Calculated properties

When orthorhombic scandium indium nitride ScInN₂ (space group Imma, #74) is calculated with DFT-r2SCAN, the E_form is -1.02 eV atom⁻¹. When ThPd2H2 (space group P6/mmm) (on the lattice of ThNi2H2) is calculated with DFT (LDA), the calculated electronic band gap is 0.00 eV. When In3NPAs (space group P3m1) is calculated with DFT-r2SCAN, the atomic volume is 22.9 Å^3/atom. We ran GFN1-xTB (tight binding) on Bi3SbTe6 (space group R3m) (+1% biaxial strain in the (001) plane, other dimensions held) and found that its strain energy per atom is 1.821 meV atom⁻¹ and its mean in-plane stress σ∥ (positive = tensile) is 0.949 GPa. We ran rev-vdW-DF2 on VSn3S7Se (space group P3m1) (+1% biaxial strain in the (0001) plane) and found that its N(E) within ~0.4 eV of EF is 0.313 states/eV per atom, its spin polarization near EF is 70.01 %, its highest spin moment of any atom is 1.289 Bohr magnetons, its strain energy per atom is 1.702 meV atom⁻¹ and its mean in-plane stress σ∥ (positive = tensile) is 1.182 GPa. We ran revPBE on monoclinic tantalum niobium vanadium oxide TaNbV₂O₁₀ (space group Pm, #6) and found that its hole effective mass (harmonic mean over directions) is 3.924 m_0. We ran DFT (LDA) on hexagonal-diamond Ge (space group P6₃/mmc, #194) ((101̄0) in-plane biaxial strain of -0.8%) and found that its strain energy per atom is 1.506 meV atom⁻¹ and its mean in-plane stress σ∥ (positive = tensile) is -1.336 GPa. When an isolated sheet of GeBiInTe₄ is calculated with DFT (LDA) (remark: doubtful), the ionisation energy is 5.44 eV.